Computed values

HSE06 on r2SCAN geometries run on amorphous InGaZnO4 quenched at 3 K/ps, O atom (bonded to 1 In and 2 Ga; 3.60 Å from the defect) at an O vacancy (charge +2; the missing O was bonded to 2 Ga and 2 Zn; nearest metals Ga at 2.1 Å, Zn at 2.2 Å, Zn at 2.3 Å, Ga at 2.3 Å and In at 3.4 Å) (remark: such values missed their lab check; a learned potential made the glass) finished: quadrupole coupling C_Q of ¹⁷O = 5.33 MHz